Simulation summary

Task: estimate the rev-vdW-DF2 result for the band of the symmetric C-H stretch of CH3 bonded to Si (3 modes per cell) at the reacting site after the step SiMe3(NMe2) → SiMe3* + NMe2* on dehydroxylated α-quartz SiO2(0001) with a siloxane-bridge termination (simulation cell of 1.4 nm²) (remark: not checked against measurements; the product may have lower forms).
Answer: IR intensity per cell with the field normal to the surface 10 km/mol

Q: What does r2SCAN give for an extra Sn atom in hydrogenated amorphous silicon carbonitride (SiCN:H) with 21% H (charge +4, Fermi level at mid-gap, mean over cells' lowest sites) (remark: not checked against measurements; the glass is a bond-switching model; charge or spin leaves the guest in some cells; the guest binds to a flaw of the glass in some cells)?
A: The solution energy with respect to elemental bulk Sn is 5.41 eV and the solution energy relative to a free tin atom is 2.28 eV.